1. Sb₂SSeTe (space group R3m, no. 160), 2D sheet, 1 monolayer: HSE06@PBE (remark: doubtful) electron affinity 4.22 eV
2. Na₃Bi (sodium bismuthide) (space group Fm3̄m, no. 225), (110)-oriented surface, 13.4 Å thick: DFT-r2SCAN electron affinity 3.42 eV
3. CdHgSSe(112̄0) (space group R3m, no. 160), 4.2 Å thick: HSEsol electron affinity 3.68 eV
4. MgHgZnS₃(112̄0) (space group P3m1, no. 156), 4.0 Å thick: RPBE+U electron affinity 3.40 eV
5. As₂Se₃ (arsenic selenide) (space group C2/m, no. 12), 2D sheet, 4-layer-thick film: SCAN electron affinity 4.52 eV
6. Si3GeSn2 (space group P3m1), (11-20) surface, 6.3 Å film, hydrogen-capped: DFT-HSE06 electron affinity 3.08 eV
7. Pb₂ZrTiO₆ (PZT 50/50) (space group Amm2, no. 38), (010)-oriented surface, 8.0 Å thick: DFT (LDA) electron affinity 2.83 eV
8. reidite (zirconium orthosilicate), (001)-oriented surface, 5.3 Å thick: DFT (LDA) electron affinity 3.68 eV
9. SrBiS₂F (space group P4/nmm, no. 129), 2D sheet, 1 monolayer: DFT (LDA) electron affinity 4.68 eV
10. ordered Hf₀.₅Zr₀.₅O₂(100) (space group I4̄m2, no. 119), 6.0 Å thick: DFT-PBEsol electron affinity 2.88 eV
11. Li₂SiO₃ (lithium metasilicate) (space group Cmc2₁, no. 36), (110)-oriented surface, 14.0 Å thick: HSE06@PBE electron affinity 1.19 eV
12. InNbP₂Br₂ (space group Pm, no. 6), 2D sheet, 2-layer-thick film: PBE+D3(BJ) (remark: doubtful) electron affinity 5.50 eV
13. Ga₂AlP₂As(112̄0) (space group P3m1, no. 156), 7.9 Å thick: DFT-r2SCAN electron affinity 4.10 eV
14. LiCuHf2Se5 (space group Cmcm), sheet, 1 layer: PBE+D3(BJ) electron affinity 4.20 eV
15. RbBr (rubidium bromide) (space group Pm3̄m, no. 221), (110)-oriented surface, 16.8 Å thick: RPBE electron affinity 1.20 eV
16. BiSbTe3 (space group R3m), sheet, 3 layers: DFT (LDA) electron affinity 4.69 eV
17. NaC (sodium carbide) (space group I4₁/acd, no. 142), (110)-oriented surface, 4.8 Å thick: HSE06@PBE electron affinity 0.79 eV
18. ordered GeS₀.₂₅Se₀.₇₅, 2D sheet: DFT-PBE electron affinity 3.26 eV
19. Hf2TiSnS8 (space group Cm), sheet, 1 layer: PBE+D3(BJ) electron affinity 5.68 eV
20. In₂AlP₃(100) (space group I4̄m2, no. 119), 4.1 Å thick: DFT (LDA) electron affinity 3.97 eV
21. Sc₄SeTe₄S, 2D sheet: DFT-PBE electron affinity 4.80 eV
22. Sc₂O₃ (scandia) (space group R3m, no. 160), (112̄0)-oriented surface, 5.1 Å thick: PW91 electron affinity 1.91 eV
23. MgSiO₃ (magnesium metasilicate) (space group C2/m, no. 12), (100)-oriented surface, 20.7 Å thick: r²SCAN+D3(BJ) electron affinity 2.83 eV
24. GaBP₂(112̄0) (space group R3m, no. 160), 3.5 Å thick: DFT-PBEsol electron affinity 4.18 eV
25. 3R-MoSSe, 2D sheet, 1 monolayer: r²SCAN+rVV10 (remark: doubtful) electron affinity 4.42 eV
26. NaInS₂(112̄0) (space group R3̄m, no. 166), 7.6 Å thick: DFT-PBEsol electron affinity 3.41 eV
27. cubic elpasolite Rb₂KCrF₆(110), 12.7 Å thick: DFT-PBE electron affinity 2.06 eV
28. t-tellurium(0001), 6.0 Å thick: PBEsol+D3 electron affinity 4.97 eV [measured: Te (P3121): electron affinity 4.6 eV]
29. Ga₂AlAs₃(100) (space group Imm2, no. 44), 6.0 Å thick: DFT-r2SCAN electron affinity 4.82 eV
30. BiSbS₂I₂ (space group Pmn2₁, no. 31), 2D sheet, 2-layer-thick film: r²SCAN+D3(BJ) electron affinity 3.94 eV
31. wurtzite InSb (space group P63mc), (11-20) surface, 6.9 Å film: DFT (LDA) electron affinity 4.34 eV [measured: InSb (zincblende, F-43m): electron affinity 4.69 eV (300 K)]
32. ordered W₀.₅Mo₀.₅Te₂ (space group Pmma, no. 51), 2D sheet, 2-layer-thick film: WC electron affinity 3.81 eV